Simulation summary

zinc-blende beryllium sulfide by the Bethe-Salpeter equation for an X-ray absorption spectrum (on r2SCAN's bands) → cross-section at the first peak of the S K edge by the Bethe-Salpeter equation 0.29 Mb
SiSF8 (space group No. 160) by the Bethe-Salpeter equation for an X-ray absorption spectrum (on r2SCAN's bands) → cross-section at the first peak of the S K edge by the Bethe-Salpeter equation 1.43 Mb
trifluorosulfonium tetrafluoroborate ((SF3)(BF4)) (space group No. 62), element: S by the Bethe-Salpeter equation for an X-ray absorption spectrum (on r2SCAN's bands) → cross-section at the first peak of the S K edge by the Bethe-Salpeter equation 1.42 Mb
SiS2F12 (space group No. 166) by the Bethe-Salpeter equation for an X-ray absorption spectrum (on r2SCAN's bands) → cross-section at the first peak of the S K edge by the Bethe-Salpeter equation 1.53 Mb